First-principles data

V3S2, two-dimensional crystal by HSEsol → vacuum work function 4.28 eV
Ta5Mo (10-10) surface in P-3m1, 12.0 Å film by DFT-HSE06 → vacuum work function 3.71 eV
WC-type HfS in P-6m2, (11-20) surface, 10.1 Å film by WC → vacuum work function 3.73 eV
La3Co2Si2N3 (100) surface in I4/mmm, 5.7 Å film by DFT-PBEsol → vacuum work function 3.11 eV
LaYIrGa (010) surface in Amm2, 8.3 Å film by BLYP → vacuum work function 1.82 eV
Rh2Al3 (0001) surface in P-3m1, 10.2 Å film by DFT-r2SCAN → vacuum work function 4.56 eV
Ag3Cu (100) surface in P4/nmm, 8.5 Å film by r2SCAN+SOC → vacuum work function 4.23 eV
Sr5MgIn4, (110) thin film, about 9 Å thick, with Hg for the outermost In by DFT-HSE06 → vacuum work function 2.79 eV
MgLaRhSi2 (100) surface in I-4m2, 10.3 Å film by DFT-HSE06 → vacuum work function 3.65 eV
LaNiCu2 in R3m, (11-20) surface, 4.1 Å film by DFT-r2SCAN → vacuum work function 3.51 eV
Co5Ga6 (001) surface in Immm, 12.0 Å film by DFT-PBEsol → vacuum work function 4.79 eV
DyNi2Si2 (100) surface in I4/mmm, 3.9 Å film by DFT-PBEsol → vacuum work function 4.21 eV